RuCuAl4 [P4/mmm]
functional: PBEsol
cell parameter a: 4.112 Å
lattice parameter c: 5.783 Å
mass density: 4.629 g cm⁻³
mean nearest-neighbour distance: 2.510 Å
shortest interatomic distance: 2.509 Å

LuScSbBi, (11-20) film, about 9 Å thick
functional: PBE
cell parameter a: 7.419 Å
unit-cell parameter b: 7.430 Å
mean nearest-neighbour distance: 2.933 Å
thickness d from the bottommost to the topmost atom: 7.025 Å

ordered AlP$_{0.5}$Sb$_{0.5}$ [No. 160]
functional: PBEsol
cell parameter a: 4.105 Å
lattice parameter c: 20.25 Å

InAl3O6 [R3], N substituting for O (3-fold site), 16.7% N
functional: PBE
cell parameter a: 5.030 Å
lattice parameter c: 13.55 Å
mean dopant–neighbour distance over the 3 closest atoms: 1.998 Å
per-atom volume change ΔV/V$_{0}$: 2.542 %

rock-salt ScN [No. 225], sulfur at the nitrogen position, 3.7% S substitution
functional: PBE
cell parameter a: 4.539 Å
mean dopant–neighbour distance over the 6 closest atoms: 2.429 Å
per-atom volume change ΔV/V$_{0}$: 1.822 %

ordered In$_{0.2}$Al$_{0.8}$Sb [No. 8], titanium at the aluminum position (site 3 of 4), substituted fraction x = 1/12
functional: PBEsol
cell parameter a: 7.654 Å
unit-cell parameter b: 4.420 Å
lattice parameter c: 18.18 Å
mean dopant–neighbour distance over the 4 closest atoms: 2.699 Å
per-atom volume change ΔV/V$_{0}$: 0.423 %

ordered GaSe$_{0.75}$S$_{0.25}$ [No. 156], bromine at the sulfur position, substituted fraction x = 1/4
functional: PBE+D3(BJ)
cell parameter a: 3.773 Å
lattice parameter c: 15.70 Å
mean dopant–neighbour distance over the 3 closest atoms: 2.712 Å
per-atom volume change ΔV/V$_{0}$: 1.718 %

Pb$_{3}$SSe$_{2}$ [No. 164]
functional: PBE
cell parameter a: 4.343 Å
lattice parameter c: 10.65 Å
mass density: 7.751 g cm⁻³
mean nearest-neighbour distance: 3.059 Å
shortest interatomic distance: 3.021 Å

TaNb$_{6}$C$_{7}$ [No. 166]
functional: PBE
cell parameter a: 3.170 Å
lattice parameter c: 54.39 Å

ordered Sn$_{0.5}$Si$_{0.5}$O$_{2}$ [No. 65], indium at the tin position, substituted fraction x = 1/4
functional: r2SCAN
cell parameter a: 6.293 Å
unit-cell parameter b: 6.491 Å
lattice parameter c: 2.947 Å
mean dopant–neighbour distance over the 6 closest atoms: 2.102 Å
per-atom volume change ΔV/V$_{0}$: 1.510 %

HfZrGeSi$_{3}$ [No. 5]
functional: PBEsol
cell parameter a: 5.072 Å
unit-cell parameter b: 8.646 Å
lattice parameter c: 5.146 Å
mass density: 7.215 g cm⁻³
mean nearest-neighbour distance: 2.653 Å
avg. distance from Hf to its 10 NNs: 2.822 Å

Sn$_{3}$Ge$_{5}$S$_{4}$Se$_{4}$ [No. 6]
functional: r²SCAN+rVV10
cell parameter a: 8.984 Å
unit-cell parameter b: 3.832 Å
lattice parameter c: 11.01 Å
mass density: 5.096 g cm⁻³
mean nearest-neighbour distance: 2.502 Å
β (conventional cell): 90.28 °

K2NaCl3 [P-3m1], Cd substituting for Na, 1 in 4
functional: PBE
cell parameter a: 4.378 Å
lattice parameter c: 10.72 Å
mean dopant–neighbour distance over the 6 closest atoms: 3.053 Å
per-atom volume change ΔV/V$_{0}$: 1.905 %

Al$_{6}$As$_{2}$PSb$_{3}$ [No. 157]
functional: PBEsol
cell parameter a: 7.186 Å
lattice parameter c: 6.849 Å

ordered GaTe$_{0.75}$Se$_{0.25}$ [No. 164]
functional: r²SCAN+D3(BJ)
cell parameter a: 3.996 Å
lattice parameter c: 33.49 Å

TiSi [No. 65], niobium at the titanium position, substituted fraction x = 1/16
functional: PBE
cell parameter a: 3.620 Å
unit-cell parameter b: 4.272 Å
lattice parameter c: 3.809 Å
mean dopant–neighbour distance over the 12 closest atoms: 2.788 Å
per-atom volume change ΔV/V$_{0}$: 0.818 %

WMnAs [P4/nmm]
functional: PBE
cell parameter a: 3.774 Å
lattice parameter c: 5.964 Å
mass density: 12.27 g cm⁻³
mean nearest-neighbour distance: 2.485 Å
shortest interatomic distance: 2.455 Å

GeSb2Te4 [R3m], Ag substituting for Ge, 1 in 4
functional: rev-vdW-DF2
cell parameter a: 4.265 Å
lattice parameter c: 40.85 Å
mean dopant–neighbour distance over the 3 closest atoms: 2.851 Å
per-atom volume change ΔV/V$_{0}$: -1.629 %

ordered Sn$_{0.5}$Ge$_{0.5}$ [No. 187]
functional: PBE
cell parameter a: 4.373 Å
lattice parameter c: 7.211 Å
mass density: 5.321 g cm⁻³
mean nearest-neighbour distance: 2.600 Å
d$_{min}$ (non-H atoms only): 2.518 Å

PdTeSe [No. 156]
functional: PBEsol
cell parameter a: 3.897 Å
lattice parameter c: 4.856 Å
mass density: 8.137 g cm⁻³
mean nearest-neighbour distance: 2.599 Å
shortest interatomic distance: 2.574 Å

LuScO3 [P3m1], Pb substituting for Sc, 1 in 6
functional: LDA
cell parameter a: 3.462 Å
lattice parameter c: 5.546 Å
mean dopant–neighbour distance over the 4 closest atoms: 2.233 Å
per-atom volume change ΔV/V$_{0}$: 2.719 %

InGaPAs [P3m1]
functional: PBEsol
cell parameter a: 4.064 Å
lattice parameter c: 13.45 Å

In$_{2}$Fe$_{2}$CSe [No. 99], sulfur at the selenium position, substituted fraction x = 1/4
functional: PBEsol
cell parameter a: 3.561 Å
lattice parameter c: 8.108 Å
mean dopant–neighbour distance over the 4 closest atoms: 2.185 Å
per-atom volume change ΔV/V$_{0}$: -0.995 %

Hf2Ta3C5 [R-3m], N substituting for C (site 2 of 3), 6.67% N
functional: PBEsol
cell parameter a: 3.179 Å
lattice parameter c: 38.97 Å
mean dopant–neighbour distance over the 6 closest atoms: 2.288 Å
per-atom volume change ΔV/V$_{0}$: -0.258 %

ordered CdS$_{0.5}$Se$_{0.5}$ [No. 123]
functional: PBEsol
cell parameter a: 3.906 Å
lattice parameter c: 5.529 Å
mass density: 6.611 g cm⁻³
mean nearest-neighbour distance: 2.762 Å
shortest interatomic distance: 2.762 Å

Bi$_{2}$ScSbSe$_{2}$Te$_{4}$, isolated sheet
functional: PBE
cell parameter a: 4.238 Å
unit-cell parameter b: 7.418 Å
thickness d from the bottommost to the topmost atom: 7.276 Å

LaAu, (110)-cut slab, ~10 Å thick
functional: PBEsol
cell parameter a: 3.715 Å
unit-cell parameter b: 5.254 Å
mean nearest-neighbour distance: 3.053 Å
thickness d from the bottommost to the topmost atom: 8.068 Å

WO$_{3}$ [No. 123], ε$_{biaxial}$ = -0.5%, strain plane (001)
functional: PBEsol
cell parameter a: 3.782 Å
lattice parameter c: 3.812 Å

CuO [P42/mmc], N substituting for O, 6.25% N
functional: PBE
cell parameter a: 2.944 Å
lattice parameter c: 5.150 Å
mean dopant–neighbour distance over the 4 closest atoms: 1.913 Å
per-atom volume change ΔV/V$_{0}$: -0.478 %

Cs2SrV4O12 [P4/mmm], F substituting for O (2-fold site), 4.17% F
functional: PBE
cell parameter a: 8.019 Å
lattice parameter c: 5.705 Å
mean dopant–neighbour distance over the 2 closest atoms: 1.963 Å
per-atom volume change ΔV/V$_{0}$: 0.634 %

zinc-blende GaBi [F-43m], Hg substituting for Ga, 1 in 16
functional: PBE
cell parameter a: 6.465 Å
mean dopant–neighbour distance over the 4 closest atoms: 2.887 Å
per-atom volume change ΔV/V$_{0}$: 0.588 %

antifluorite Li$_{2}$S [No. 225], nickel at the lithium position, substituted fraction x = 1/32
functional: PBE
cell parameter a: 5.687 Å
mean dopant–neighbour distance over the 4 closest atoms: 2.414 Å
per-atom volume change ΔV/V$_{0}$: -0.700 %